Computed values

DFT-LDA predicts that VMoC (P3m1) has a DOS near E_F (about ±0.4 eV) of 0.507 states/eV per atom.
MGGAC predicts that PdTi2Ge2 (P4/mbm) has a DOS near E_F (about ±0.4 eV) of 0.624 states/eV per atom.
GGA-PBEsol gives V2HfMoO8 (Cmm2) a DOS near E_F (about ±0.4 eV) of 0.463 states/eV per atom, a spin polarisation of the electronic states near the Fermi level of 31.20 %, a shear modulus (VRH average) of 107.7 GPa, an isotropic Young's modulus in the Voigt–Reuss–Hill (VRH) scheme of 281.5 GPa, a maximum local spin moment of 1.014 μ_B and a Poisson's ratio (Voigt–Reuss–Hill average) of 0.307.
HSE gives Mg substituting for Ag in Au3Ag2Sn2 (C2/m) (1-in-8 replacement) a DOS near E_F (about ±0.4 eV) of 0.256 states/eV per atom.
r²SCAN predicts that a neutral Al antisite on the Pt site (4-fold site) in La2Pt3Al4Sn (P-4m2) (supercell of 30 atoms) has a DOS near E_F (about ±0.4 eV) of 0.503 states/eV per atom.
r2SCAN+D4 gives a neutral vacant Ba site (8-fold site) in Ba4Mg5La (P4/mmm) (supercell of 40 atoms) a DOS near E_F (about ±0.4 eV) of 0.995 states/eV per atom.
GGA-PBEsol gives a neutral vacant Ti site in Ti2SiN (P6_3/mmc) (supercell of 32 atoms) a DOS near E_F (about ±0.4 eV) of 0.423 states/eV per atom.
vdW-DF-C09 predicts that gamma-titanium aluminide has a DOS near E_F (about ±0.4 eV) of 0.894 states/eV per atom.